Calculated properties

HSE03 gives cubic TaMo intermetallic (Fd-3m, no. 227) a mean atomic volume of 16.5 Å³ per atom.

r2SCAN+D4 gives InGa3As2Bi2 (Amm2) an electronic density of states near the Fermi level (within about 0.2 eV) of 0.032 states/eV per atom.

r2SCAN meta-GGA predicts that InNbCu4 (F-43m) has a spin polarisation in the vicinity of the Fermi level of 75.18 %.

HSE06 hybrid DFT gives rhombohedral Ca2PtSe (calcium platinum selenide) (R-3m, no. 166) a calculated band gap of 1.39 eV.